First-principles data

With DFT (r2SCAN), we obtain for Ta2CrMn2V (space group C2/m) (remark: doubtful) a ⟨d⟩ from the V site to its 12 NNs of 2.669 Å.
With DFT (PBEsol), we obtain for Nb1 Pd8 V3 (space group C2/m, No. 12) a ⟨d⟩ from the V site to its 12 NNs of 2.708 Å.